First-principles data

Q: What does r2SCAN+rVV10 give for a free-standing (110) film of 8 cation layers cut from polar orthorhombic (Pca21) Hf0.5Zr0.5O2 (polar axis c, Hf and Zr in alternate planes, at +1.5% biaxial strain, bare) (remark: not checked against measurements)?
A: The mean bond length in cation layer 1 (counted from the surface, mean of both faces) is 2.074 Å, the mean bond length in cation layer 2 (counted from the surface, mean of both faces) is 2.142 Å, the mean bond length in cation layer 3 (counted from the surface, mean of both faces) is 2.145 Å and the mean bond length in cation layer 4 (counted from the surface, mean of both faces) is 2.151 Å.

Task: estimate the r2SCAN+rVV10 result for a free-standing (010) film of 6 cation layers cut from monoclinic (P21/c) HfO2 (1×2 cell, bare) (remark: not checked against measurements).
Answer: mean bond length in cation layer 1 (counted from the surface, mean of both faces) 2.078 Å, mean bond length in cation layer 2 (counted from the surface, mean of both faces) 2.128 Å and mean bond length in cation layer 3 (counted from the surface, mean of both faces) 2.118 Å